crystal & symmetry & system & theory & remark & result \\
\hline
SrSnS$_{3}$(010) & Pnma, no. 62 & 3.9 Å film & DFT-PBEsol & - & average nearest-neighbor distance ⟨d$_{NN}$⟩ 2.487 Å; z$_{max}$ − z$_{min}$ of the slab's atomic positions 3.135 Å; min. internuclear distance 2.352 Å \\
BaNi$_{2}$P$_{2}$(100) & I4/mmm, no. 139 & 7.9 Å film & DFT (LDA) & doubtful: it includes the strain energy of another functional's geometry & E$_{surf}$ 1.03 J/m² \\
Sc2InGaO6 & R3 & neutral O interstitial, 40-atom cell & DFT-PBEsol & - & largest atomic shift in the host crystal 0.700 Å \\
Lu & P63/mmc & (0001) surface, 5.5 Å film & DFT-PBE & - & E$_{surf}$ 1.09 J/m² \\